P42/nmc tetragonal ZrO2 containing 6.25% barium and 6.25% tungsten on the metal sites, σ = 0, single SQS configuration, Zr28Ba2W2O64 by r2SCAN+rVV10 (remark: not checked against measurements; the tetragonal cell is distorted, and is tetragonal only on average) => min(apc, bpc, cpc) 5.141 angstrom, intermediate axis length of the pseudocubic unit cell 5.166 angstrom, length of the longest pseudocubic cell edge 5.246 angstrom
(101)-oriented α-cristobalite SiO2 with 4.9 single surface silanol groups per square nanometer, etch step (*O)3Si(OCH3) + HF(g) → (*O)2SiF(OCH3) + *OH (HF breaking the Si-O back bond), simulation cell of 1.63 nm² by HSE06-D3(BJ)//r2SCAN+rVV10 with a ωB97M-V cluster correction (remark: not checked against measurements) => binding energy of the reactant to the surface (negative if bound) -0.69 eV, energy of the product state with respect to the non-interacting reactants 0.35 eV
isolated neutral Ne–Hf atom pair, lowest-lying state found, measured from the free-atom dissociation limit by scalar-relativistic ωB97M-V (remark: not checked against measurements; lacks spin-orbit coupling, which matters here) => potential energy of interaction with the atoms 2.4 Å apart 0.432 eV, potential energy of interaction with the atoms 2.6 Å apart 0.273 eV, potential energy of interaction with the atoms 2.8 Å apart 0.170 eV, potential energy of interaction with the atoms 3 Å apart 0.097 eV, potential energy of interaction with the atoms 3.25 Å apart 0.043 eV
gaseous SiH2MeCl, name: chloro(methyl)silane by ωB97M-V//ωB97X-D3(BJ) => Cl 3p contribution to the hole orbital after ionisation without geometry relaxation 53 %, C 2p contribution to the hole orbital after ionisation without geometry relaxation 25 %, H 1s contribution to the hole orbital after ionisation without geometry relaxation 13 %, Si 3p contribution to the hole orbital after ionisation without geometry relaxation 5 %, RMS radius of the orbital vacated by vertical ionization 1.9 angstrom